Computed values

Calculations on NiY$_7$S$_5$ (Cmcm) with DFT (r2SCAN) yield a resistivity times mean free path along worst axis of 41.1 ×10⁻¹⁶ Ω m².
Calculations on NbTiTe$_4$ (P2/m) with r²SCAN+rVV10 yield a resistivity times mean free path along worst axis of 65.6 ×10⁻¹⁶ Ω m².
Calculations on RhPdSe$_4$ (P2/m) with r²SCAN+rVV10 yield a resistivity times mean free path along worst axis of 32.2 ×10⁻¹⁶ Ω m².
Calculations on Ga$_2$Ag$_4$Sr (Cmmm) with DFT (r2SCAN) yield a resistivity times mean free path along worst axis of 15.3 ×10⁻¹⁶ Ω m².
Calculations on SrCa2Ga2Al2 (R-3m) with DFT (r2SCAN) yield a resistivity times mean free path along worst axis of 38.3 ×10⁻¹⁶ Ω m².
With DFT (r2SCAN), we obtain for Cr$_{11}$NiS$_{16}$ (P$\bar{1}$) a resistivity times mean free path along worst axis of 154 ×10⁻¹⁶ Ω m² and a spin polarisation of current of 100 %.
With DFT (r2SCAN), we obtain for La2Ni8RhAl (Cmmm) a resistivity times mean free path along worst axis of 17.8 ×10⁻¹⁶ Ω m² and a spin polarisation of current of -2 %.
Calculations on ScMg2Cu (Cmcm) with DFT (r2SCAN) yield a resistivity times mean free path along worst axis of 15.0 ×10⁻¹⁶ Ω m².
With DFT (r2SCAN), we obtain for PdNi$_2$Sc (P4/mmm) a resistivity times mean free path along worst axis of 12.2 ×10⁻¹⁶ Ω m² and a spin polarisation of current of -4 %.
With r²SCAN+rVV10, we obtain for Zn$_2$NiSr$_8$ (C2/m) a resistivity times mean free path along worst axis of 44.8 ×10⁻¹⁶ Ω m² and a spin polarisation of current of -29 %.
With r²SCAN+rVV10, we obtain for La$_8$As$_3$P$_3$N (R$\bar{3}$m) a resistivity times mean free path along worst axis of 38.4 ×10⁻¹⁶ Ω m² and a spin polarisation of current of -8 %.
Calculations on Ga$_3$Pt$_4$La$_2$Si (P$\bar{4}$m2) with DFT (r2SCAN) yield a resistivity times mean free path along worst axis of 45.2 ×10⁻¹⁶ Ω m².
With r²SCAN+rVV10, we obtain for Bi$_2$Ge$_3$S$_6$ (R3m) a resistivity times mean free path along worst axis of 450 ×10⁻¹⁶ Ω m².
With DFT (r2SCAN), we obtain for Zn$_4$Zr$_3$ (I4/mmm) a resistivity times mean free path along worst axis of 49.1 ×10⁻¹⁶ Ω m².
Calculations on PdCu5Au4 (P4/mmm) with DFT (r2SCAN) yield a resistivity times mean free path along worst axis of 11.7 ×10⁻¹⁶ Ω m².
Calculations on Ca2TiTaN4 (P2/m) with DFT (r2SCAN) yield a resistivity times mean free path along worst axis of 18.2 ×10⁻¹⁶ Ω m².
Calculations on Nb$_3$HfB$_4$ (Pmm2) with DFT (r2SCAN) yield a resistivity times mean free path along worst axis of 28.2 ×10⁻¹⁶ Ω m².
Calculations on Zn$_3$Rh$_2$Ca (P6/mmm) with DFT (r2SCAN) yield a resistivity times mean free path along worst axis of 28.1 ×10⁻¹⁶ Ω m².
Calculations on AlInMg (C2/m) with DFT (r2SCAN) yield a resistivity times mean free path along worst axis of 11.8 ×10⁻¹⁶ Ω m².
With DFT (r2SCAN), we obtain for Al$_3$Pr$_2$Ge$_4$ (Cmce) a resistivity times mean free path along worst axis of 54.2 ×10⁻¹⁶ Ω m².
With DFT (r2SCAN), we obtain for Pd (palladium) (I4/mmm) a resistivity times mean free path along worst axis of 4.56 ×10⁻¹⁶ Ω m².
Calculations on PdCeNaSe$_3$ (P2$_1$/m) with r²SCAN+rVV10 yield a resistivity times mean free path along worst axis of 604 ×10⁻¹⁶ Ω m².
Calculations on Co$_4$LaB (P6/mmm) with DFT (r2SCAN) yield a resistivity times mean free path along worst axis of 20.6 ×10⁻¹⁶ Ω m² and a spin polarisation of current of 37 %.
With DFT (r2SCAN), we obtain for Al$_4$GaY (Immm) a resistivity times mean free path along worst axis of 13.7 ×10⁻¹⁶ Ω m².